Simulation summary

Calculations on a substitutional indium impurity at the hafnium site neighboring a vacancy on the oxygen sublattice in m-hafnium oxide (charge -2, spin 1/2, on the O site with 3 Hf at a mean 2.08 Å, about C1 symmetry) with DD-PBE0 on HSE06 geometries yield a combined contribution of all hafnium atoms to the net spin magnetisation of 0.61 electrons, a combined contribution of all indium atoms to the net spin magnetisation of 0.05 electrons and a combined contribution of all oxygen atoms to the net spin magnetisation of 0.34 electrons.